First-principles data

[r²SCAN+SOC] monoclinic TaTi7Ru6Cu2 [C2/m, #12], well-separated dopants: N(E) within ~0.4 eV of E_F = 0.531 states/eV per atom
[PBEsol] monoclinic YPt3P [Pm, #6], neutral Y(i) center, simulation box of 30 atoms: N(E) within ~0.4 eV of E_F = 0.399 states/eV per atom
[PBEsol] Sc4InBiN2 [P-6m2], (11-20) surface, 6.6 Å film: electron work function = 3.40 eV
[r²SCAN-L] orthorhombic Mo2VSnS8 [Imm2, #44] (remark: doubtful: it includes the strain energy of another functional's geometry): formation energy from the elements = -0.70 eV per atom
[HSE06] monoclinic Pb5CdS6(010) [C2/m, #12], slab thickness = 6.2 Å: calculated E_g^dir = 0.704 eV
[HSE06] orthorhombic Ga3Al5P5Sb3 [Pmm2, #25], Si(Al) center (site 2 of 5), site fraction 1/10 (remark: doubtful: it includes the strain energy of another functional's geometry): substitution energy E_sub = 1.82 eV
[N12] monoclinic In4Se3S [Pm, #6]: conduction-band effective mass = 0.12 m₀
[r²SCAN+D4] triclinic InGaTe3 [P1, #1], neutral V(Te) center (next to 2 Ga and 1 In), 30-atom supercell, elemental reference states: energy of formation = 2.41 eV